Task: estimate the hybrid DFT (HSE06) result for hexagonal Ba6AlBiSb (P-6, No. 174).
Answer: DOS within ~0.2 eV of E_F 0.736 states/eV per atom

Q: What does AM05 give for hexagonal YNi3Si2 (P6/mmm, No. 191)?
A: The DOS within ~0.2 eV of E_F is 0.737 states/eV per atom.

Q: What does MS-PBEl give for CrB (Cmcm) (+1.5% shear strain between [001] and [010])?
A: The DOS within ~0.2 eV of E_F is 0.596 states/eV per atom, the average Fermi velocity is 3.613 10⁵ m/s, the ΔE vs. the undeformed cell is 1.330 meV per atom and the τ_shear is 3.445 GPa.

Q: What does DFT (PBEsol) give for body-centered cubic Pd?
A: The DOS within ~0.2 eV of E_F is 1.245 states/eV per atom and the average Fermi velocity is 4.904 10⁵ m/s.

Task: estimate the DFT (r2SCAN) result for Zr4CoSi4 (C2/m).
Answer: DOS within ~0.2 eV of E_F 0.370 states/eV per atom

Task: estimate the DFT (PBEsol) result for trigonal LaLiCu2Ni2 (P-3m1, No. 164) (ε_biax = +2% in the (10-10) plane, all other strains zero).
Answer: DOS within ~0.2 eV of E_F 0.541 states/eV per atom, ΔE vs. the undeformed cell 6.073 meV per atom and ⟨σ_∥⟩ (tension positive) 3.168 GPa

Q: What does hybrid DFT (HSE06) give for Pd3Sn (Fm-3m) (on the lattice of Cu3Sn)?
A: The DOS within ~0.2 eV of E_F is 0.285 states/eV per atom and the average Fermi velocity is 11.96 10⁵ m/s.

Q: What does rev-vdW-DF2 give for TaW2S4Se2 (P3m1) (+2.25% biaxial strain in the (0001) plane)?
A: The DOS within ~0.2 eV of E_F is 0.293 states/eV per atom, the ΔE vs. the undeformed cell is 14.33 meV per atom and the ⟨σ_∥⟩ (tension positive) is 5.171 GPa.

Task: estimate the DFT (PBEsol) result for orthorhombic Nb4Mo3Ru (Pmmm, No. 47) (-1% (001) biaxial strain).
Answer: DOS within ~0.2 eV of E_F 0.575 states/eV per atom, ΔE vs. the undeformed cell 4.075 meV per atom and ⟨σ_∥⟩ (tension positive) -3.989 GPa

Task: estimate the r²SCAN+D3(BJ) result for rhombohedral Ta2AlSe2 (R-3m, No. 166).
Answer: DOS within ~0.2 eV of E_F 0.443 states/eV per atom

Task: estimate the DFT (PBEsol) result for orthorhombic ordered CaAl1.5Ga2.5 (Amm2, No. 38).
Answer: DOS within ~0.2 eV of E_F 0.233 states/eV per atom and energy difference ΔE with respect to the C222 ordered configuration 61.71 meV per atom

Q: What does TASK give for monoclinic Ge2Sn3C3 (Pm, No. 6) (-0.75% strain applied along the [100] axis)?
A: The DOS within ~0.2 eV of E_F is 0.029 states/eV per atom.

Q: What does DFT (PBEsol) give for tetragonal V5RhSi2 (P-4m2, No. 115)?
A: The DOS within ~0.2 eV of E_F is 0.687 states/eV per atom.

Task: estimate the DFT (PBEsol) result for tetragonal Mn4Ni5 (I4/mmm, No. 139) (-1.5% (001) biaxial strain) (remark: not the ground state).
Answer: DOS within ~0.2 eV of E_F 0.949 states/eV per atom, DOS spin polarization near E_F 60.62 %, maximum local spin moment 2.802 μ_B, ΔE vs. the undeformed cell 4.189 meV per atom and ⟨σ_∥⟩ (tension positive) -4.174 GPa

Q: What does WC give for a sheet of W3NbS7Se?
A: The DOS within ~0.2 eV of E_F is 0.333 states/eV per atom.

Q: What does SCAN give for orthorhombic WCoNi2Si5 (Imm2, No. 44)?
A: The DOS within ~0.2 eV of E_F is 0.474 states/eV per atom.